* wurtzite zinc oxide, silver–tin complex (AgZn–SnZn), charge +2, spin 1/2, about C1 symmetry, nucleus: Zn with 4 O at 1.96 to 1.98 Å, 3.47 Å from the atom with the most spin: HSE06 (remark: the isotropic part lacks core polarization) smallest-magnitude principal value of the ⁶⁷Zn hyperfine tensor -4.32 MHz, intermediate-magnitude principal value of the ⁶⁷Zn hyperfine tensor -5.71 MHz, principal component of A(⁶⁷Zn) with the largest absolute value -7.56 MHz